First-principles data

| formula | symmetry | method | direction-averaged linear CTE at 300 K (MLIP) [×10⁻⁶ K⁻¹] | average linear CTE (300–1000 K, MLIP) [×10⁻⁶ K⁻¹] | Grüneisen parameter γ at 300 K (MLIP) | thermal pressure coefficient αK_T at 300 K (MLIP) [MPa/K] | linear thermal expansion coefficient along the a axis at 300 K from a machine-learning potential [×10⁻⁶ K⁻¹] | MLIP-predicted axial thermal expansion coefficient α_b at 300 K [×10⁻⁶ K⁻¹] | expt. |
|---|---|---|---|---|---|---|---|---|---|
| FeCo4Ga | P3m1 | a learned potential, quasi-harmonic to first order, on a structure that the potential relaxed and DFT didn't | 10.4 | 11.1 | 1.70 | 5.67 | 10.3 | 10.3 | - |
| Zn2VO4 | Imma | a learned potential, quasi-harmonic to first order, on a structure that the potential relaxed and DFT didn't | 7.5 | 9.0 | 1.32 | 4.01 | 1.4 | 7.9 | - |
| orthorhombic CrVO4 | - | a learned potential, quasi-harmonic to first order, on a structure that the potential relaxed and DFT didn't | 4.3 | 5.8 | 0.52 | 1.33 | 3.4 | 3.8 | - |
| Y2GeS | I41/amd | a learned potential, quasi-harmonic to first order, on a structure that the potential relaxed and DFT didn't | 10.3 | 10.8 | 1.48 | 2.49 | 10.3 | 10.3 | - |
| Sc2TiO5 | Cmc21 | a learned potential, quasi-harmonic to first order, on a structure that the potential relaxed and DFT didn't | 4.7 | 6.1 | 0.99 | 2.42 | 4.1 | 3.9 | - |
| LaAl2Ge2 | P-3m1 | a learned potential, quasi-harmonic to first order, on a structure that the potential relaxed and DFT didn't | 10.8 | 11.4 | 1.39 | 2.40 | 11.8 | 11.8 | - |
| rock salt ZrC | - | a learned potential, quasi-harmonic to first order, on a structure that the potential relaxed and DFT didn't | 5.3 | 6.3 | 1.55 | 3.70 | 5.3 | 5.3 | linear thermal expansion coefficient 7 10⁻⁶/K (ceramic), linear thermal expansion coefficient 6.93 10⁻⁶/K (face-centred cubic) |